Computed values

At the HSE06 level, Pb-for-W substitution in a freestanding 2H-phase WSe₂ monolayer (remark: such sites, shapes and spins missed their lab check) shows a dNN(Pb–Se), q = +1 of 2.74 angstrom, a net atomic charge of Pb from Bader analysis, charge state +1 of 1.00 e, a dNN(Pb–Se), q = 0 of 2.74 angstrom, a net atomic charge of Pb from Bader analysis, charge state 0 of 0.96 e, a total spin magnetisation (q = -1) of 1 μ_B and a dNN(Pb–Se), q = -1 of 2.71 angstrom.